With r2SCAN+rVV10, we obtain for a surface Co atom (bonded to 9 Co, and to Cl and Mo of the adsorbate; level with the adsorbate-free surface's top heavy atom; one of 4 alike) beside reacted MoCl5 (split into Cl4Mo (on Co) and Cl (on Co)) on pristine Co(0001) (surface concentration Γ = 1.19 nm⁻²) (remark: other products may be lower) a d_min(Co–Co) of 2.40 Å, a maximum bond distance r_max(Co–Co) of 2.50 Å, a surface–adsorbate Co–Cl bond length of 2.47 Å and a surface–adsorbate Co–Mo bond length of 3.03 Å.